Calculated properties

With r²SCAN on r²SCAN+rVV10 geometries, we obtain for an S atom (bonded to H and C, and to Al of the surface; donating an H bond to O) of intact adsorbed EtSH on clean (1-102)-oriented α-Al2O3 surface (adsorbate coverage of 0.82 per nm²) (remark: at best metastable, as a reacted form is lower) a Bader charge on S in the ground state of -0.33 e, a final-state Bader charge of S, including the core-hole charge of -0.21 e and a number of electrons gained by the adsorbate on core-hole formation from Bader analysis, which overestimates the charge transfer of 0.21.
With r²SCAN on r²SCAN+rVV10 geometries, we obtain for an S atom (bonded to H and C, and to La of the surface) of intact adsorbed EtSH on bare hexagonal La2O3(0001) (coverage 0.83 per nm²) (remark: at best metastable, as a reacted form is lower) a Bader charge on S in the ground state of -0.04 e.